Computed values

wurtzite AlN, pair made of a B-for-Al substitution and a Sc-for-Al substitution (BAl–ScAl), charge 0, C1 symmetry, local vibrational mode: the highest of 2, mainly a stretch of N-B, in a phonon gap by PBEsol at r2SCAN's lattice (remark: its lab check passed, but had no case like this) => harmonic vibrational frequency 618 cm-1
the reaction SiH2I2* → SiH2I* + I* on Si-terminated Mo3Si(110) precovered with 14.8 F per nm², 1.35 nm² cell by rev-vdW-DF2 (remark: this method missed its lab check on clean surfaces' barriers; the layer has a lower arrangement that the search missed; the surface itself rearranges; counts from the reactant's rearranged layer; the top may be too high, as its layer is in a higher form than the reactant's; may include a further rebuilding of the surface; only an estimate, as no saddle converged) => saddle-point energy with respect to the gaseous reactant 1.87 eV
reconstructed bare monoclinic HfO2(001), then sulfur-substituted (S for O, 2.8 per 100 Å²), recoil ejection of S from the surface, kick along the outward normal to the S atom, which has 2 S-Hf bonds to the surface and is outermost, 1.06 nm² cell at 0 K by RPBE on r2SCAN geometries (remark: not checked against measurements) => energy required to fully detach neutral S without re-optimisation of any atomic positions 7.24 eV
zinc-blende CdTe (F-43m), Mo on Cd's site, net spin 3 μB at charge +1 and 4 μB at charge 0 by HSE06 + one-dimensional multiphonon theory (remark: from an extrapolated curve; other routes probably dominate; such values missed their lab check badly, and real capture can be far faster) => direct MPE electron capture cross section at room temperature (initial charge +1) 1.1e-20 cm², direct MPE electron capture cross section at 150 K (initial charge +1) 1.2e-21 cm², direct MPE electron capture cross section at 450 K (initial charge +1) 2.1e-20 cm², C_n (300 K, direct multiphonon capture, defect charge q = +1 before capture) 4.1e-13 cm³/s, thermal activation energy of σ_n near 300 K, electron capture at q = +1 0.06 eV
alpha-Al2O3 (R-3c, rhombohedral), Si-for-Al substitution (SiAl), net spin 1 μB at charge 0 and 0 μB at charge -1, in a metastable form at charge -1 by DD-r2SCAN (remark: one charge is never the lowest (negative U); such values missed their lab check) => FWHM at 0 K of the luminescence from hole capture by a centre of charge -1 0.89 eV
amorphous Ga-Zn oxide (Ga:Zn = 2:1), random atom, defect-free by r2SCAN ΔSCF (remark: not checked against measurements; a learned potential made the glass) => O 1s core-level shift (CLS) from the mean O 1s binding energy of the defect-free film, averaged over the 4 sites with 1 Ga and 3 Zn nearest neighbours 0.04 eV, mean Zn 2p binding energy of 16 sites minus that of all Zn atoms in the defect-free film -0.06 eV, lowest of 16 site-resolved zinc 2p binding-energy shifts, with the zinc mean in the defect-free film taken as zero -0.30 eV, Zn 2p core-level binding energy shift relative to the Zn average in the defect-free film (maximum over 16 sites) 0.45 eV, Zn 2p XPS BE shift variability between sites (1 SD, n = 16) 0.21 eV
cubic GaAs, W at an interstitial site (W_{i}), charge +1, spin 1/2, about C3v symmetry, nucleus: Ga with 4 As at 2.37 to 2.48 Å and 1 W at 2.74 Å, 2.74 Å from the atom with the most spin by PBEsol on HSE06 geometries (remark: the isotropic part lacks core polarization) => isotropic hyperfine parameter a(⁶⁹Ga) -65.0 MHz, axial hyperfine coupling constant b of ⁶⁹Ga (with A∥ = a + 2b) 2.62 MHz
zircon-type ZrSiO4, pair made of a La-for-Zr substitution and a P-for-Si substitution (LaZr–PSi), in its lowest form at each charge by r2SCAN (remark: not checked against measurements) => relaxation volume in charge state -2 with the Fermi level at the valence band maximum 22.8 Å³, relaxation volume ΔV_rel of the -2 charge state, Fermi energy at the conduction band edge 14.0 Å³, biaxial strain coefficient of the formation energy ((001) plane, tensile strain positive) in charge state -2, Fermi energy at the valence-band maximum -327 meV/%, strain derivative of the defect formation energy for uniaxial stress along [100] (tensile strain positive), charge state -2, E_F at the VBM, minimum over defect orientations -156 meV/%, max. dE_f/dε over orientations (uniaxial stress ∥ [100], tensile ε > 0, q = -2, E_F = E_VBM) -156 meV/%
H* transfer to an acac ligand of Ir(acac)2* giving Ir(acac)* + Hacac* on Ir(100), Hacac: acetylacetone (enol), acac: acetylacetonate by harmonic transition-state theory on optB88-vdW//rev-vdW-DF2 (remark: the same calculation in rev-vdW-DF2 missed its lab check on barriers; the saddle is only one stage's, and another may be higher; the barrier may be far too high, as the path may not begin at the reactant's lowest pose; DFT didn't follow the whole path; the saddle is mainly another motion than the bond's breaking) => log10(k_f/s⁻¹) at 200 °C, per site at unit coverages -9.2, log10(k_f/s⁻¹) at 300 °C, per site at unit coverages -5.4, log10(k_f/s⁻¹) at 400 °C, per site at unit coverages -2.7, base-10 logarithm of the per-site reverse rate constant in s⁻¹ at 300 °C and unit coverages -4.7
B1 MgO, pair made of a F-for-O substitution and a Mg monovacancy (FO–VMg), charge 0, spin 1/2, about C4v symmetry, nucleus: O with 6 Mg at 2.08 to 2.14 Å, 2.94 Å from the atom with the most spin, mean of 4 alike by DD-PBE0 on HSE06 geometries (remark: HSE06, which gave the structure, may spread the hole too far) => ¹⁷O A_iso -2.54 MHz, anisotropic part b of the ¹⁷O hyperfine interaction (A∥ = a_iso + 2b) -4.16 MHz, ¹⁷O quadrupolar coupling constant C_Q -0.66 MHz, Voronoi spin population of the atom 0.022 electrons
amorphous InGaZnO4 surface with 6.9 OH groups per nm², band of the antisymmetric C-H stretch of CH3 bonded to Al (4 modes per cell) at the reacting site before the step O-H* + O-AlMe2* → (O)2AlMe* + CH4 (earlier: AlMe3 monomer binds at O-H and loses Me as CH4), 1.2 nm² cell by PBEsol (remark: not checked against measurements; one small patch, and a learned potential made the glass) => out-of-plane IR intensity per cell 12 km/mol
bare θ-TaN(0001), ending in Ta, surface Ta atom (bonded to 3 N, and to N and Si of the adsorbate; 0.1 Å above the adsorbate-free surface's top heavy atom) beside reacted SiMe2(NMe2)2 (split into C4H12NSi (on Ta) and C2H6N (on Ta)), coverage 1.12 per nm² by r2SCAN ΔSCF on r2SCAN+rVV10 geometries (remark: its lab check passed, but had no case like this; the surface is metastable, as it has a lower form; other products may be lower) => ΔE_B(Ta 4f7/2) relative to the substrate line -0.71 eV, initial-state Ta 4f7/2 chemical shift referenced to the substrate signal -0.31 eV, screening component of the substrate-referenced tantalum 4f7/2 binding-energy shift -0.40 eV
β-Si3N4 (0001) surface holding 6.0 F atoms and 6.0 NH species per nm², Al atom (in C4H10Al; bonded to 2 C, and to 2 F of the surface) of reacted AlEt3 (split into C4H10AlF (with F from the slab, on F) and C2H5 (on Si)), coverage 0.67 per nm² by PBEsol ΔSCF on r2SCAN+rVV10 geometries (remark: not checked against measurements; other products may be lower) => Al 2p3/2 BE shift vs. Al bonded to 3 C in AlEt3(g) -0.12 eV
Br-substituted bixbyite Y2O3(111) (initially bare, 0.5 O nm⁻² replaced, 2 Br for each), 1.94 nm² cell by rev-vdW-DF2//r2SCAN+rVV10 => vacuum potential energy step change from the unmodified surface, relative to the deep-slab potential 0.35 eV
Ti2AlN (P63/mmc, hexagonal), bound F–vacancy pair, with the vacancy on the Al site,, F next to 3 Ti by PBEsol on rescaled r2SCAN geometries (remark: not checked against measurements) => E_b of interstitial F to the vacancy (no ZPE, E_b > 0 for attraction) 1.94 eV, E_b(F–vacancy) for interstitial F (positive = bound, incl. r²SCAN ZPE) 1.92 eV
HfO2/Si(001) stack, Hf atom (bonded to 5 O at 1.95 to 2.19 Å; 3.7 Å from the defect's centre; 2.4 Å into the amorphous HfO2 from the interface) at a Si dangling bond (backed by three Si) (charge 0; spin moment 1 μB; 0.7 Å into the Si from the interface) in a stack by HSE06 ΔSCF (remark: atoms' shifts narrowly missed their lab check; one small model of the interface; the mean of any spin-split line; includes a move of the unpaired electrons, which photoemission may not show; the frozen core made Hf's shifts 21% too large in test molecules) => Hf 4f chemical shift from the average binding energy in the bulk-like region of the amorphous HfO2 in the absence of the defect 0.11 eV
nitrogen substituting for oxygen near the interface of amorphous Al2O3 on amorphous InGa3Zn2O8, 0.2 Å into the amorphous InGa3Zn2O8 from interface 1, at a site bonded to 1 Al + 1 Ga + 1 Zn by r2SCAN (remark: one site in one model; not converged with the cell's size; the same calculation in HSE06 missed its lab check) => effective correlation energy U_eff at charge state 0 0.70 eV
low-cristobalite SiO2(101) covered with NH2 at an areal density of 4.9 nm⁻², surface O atom (bonded to 2 Si, and to Hf of the adsorbate; 1.4 Å below the adsorbate-free surface's top heavy atom) beside intact adsorbed HfCl4, coverage 0.61 per nm² by r2SCAN on r2SCAN+rVV10 geometries (remark: one of several forms of this termination; the surface is metastable, as it has a lower form) => Bader atomic charge q(O) in the electronic ground state -1.61 e, net Bader charge of the core-ionized oxygen atom, core-hole charge included -0.92 e
amorphous multicomponent oxide with In, Ga and Zn cations in a mole ratio of 10:1:1, In atom (bonded to 5 O; to 6 O without the defect; 3.01 Å from the defect) at interstitial H (charge -1; as a hydroxyl; nearest metals In at 2.5 Å, In at 2.6 Å, In at 2.7 Å, In at 2.7 Å and In at 3.0 Å) by HSE06 on r2SCAN geometries (remark: such values missed their lab check, which had only other elements; a learned potential made the glass; it may ionize in a larger cell; metals trap two of the electrons, and in HSE06 such forms are almost never as stable as charge +1; includes a lasting rearrangement of the glass) => C_Q(¹¹⁵In) -95 MHz
pristine Pt(111), Cl atom (bonded to 3 Pt of the surface; one of 2 alike) of the adsorbed product of the step WCl4* → WCl3* + Cl* (earlier: WCl5 dissociates at its bond to Cl), coverage 0.94 per nm² by PBEsol ΔSCF on r2SCAN+rVV10 geometries (remark: its lab check passed, but had no case like this; the program warned about the relaxation's electronic state; the product may have lower forms) => E_B(Cl 2p3/2) (E_F = 0, calibrated to one experimental line) 198.45 eV
MoSi2 (I4/mmm, tetragonal), bound O–vacancy pair, with the vacancy on the Mo site, by r2SCAN+rVV10 on rescaled r2SCAN geometries (remark: not checked against measurements) => log₁₀(N_vac/N_host) for a trapped O fraction of 0.5 at T = 100 °C -47.6, log₁₀(N_vac/N_host) for a trapped O fraction of 0.5 at T = 400 °C -26.9, log₁₀(N_vac/N_host) for a trapped O fraction of 0.5 at T = 800 °C -17.2
water-induced Si–Si bond scission in the Si(SiH3)F2-SiH3 cluster model of silicon in aqueous solution, 2 further explicit waters, in pure water, associative path by B3LYP-D4/C-PCM (remark: this method missed its lab check) => Gibbs free energy increase at 25 °C between the two points that define the ωB97M-V barrier 107.7 kJ mol⁻¹
clean m-ZrO2(-111), C atom (in C2H5; bonded to 2 H and C, and to Zr of the surface; C-C 1.52 Å, C-surface Zr 2.27 Å) of the adsorbed product of the step ZnEt* → Zn* + Et* (earlier: ZnEt2 dissociates at its bond to Et), coverage 0.75 per nm² by r2SCAN ΔSCF on r2SCAN+rVV10 geometries (remark: not checked against measurements; the product may have lower forms) => carbon 1s binding-energy shift relative to gas-phase Zn(C2H5)2 C bonded to 3 H and C -2.78 eV, initial-state part of the C 1s shift (relative to C bonded to 3 H and C in gaseous ZnEt2) -0.73 eV, core-hole screening (final-state) term of the C 1s binding energy shift w.r.t. C with 3 H and one C neighbors in gas-phase DEZ -2.05 eV
wurtzite GaN (P63mc, hexagonal), Hg-for-Ga substitution (HgGa), charge +1, spin 1, about Cs symmetry, nucleus: Ga with 4 N at 1.93 to 1.95 Å, 1.95 Å from the atom with the most spin, mean of 3 alike by HSE06 => ⁶⁹Ga quadrupolar coupling constant C_Q 14.4 MHz, asymmetry parameter of the electric-field-gradient (EFG) tensor 0.04, Voronoi spin population of the atom -0.005 electrons, N_s↑ − N_s↓ in the atom's PAW sphere -0.005 electrons, integrated p spin density inside the atomic PAW sphere -0.007 electrons, d-orbital spin population in the atom's PAW sphere 0.007 electrons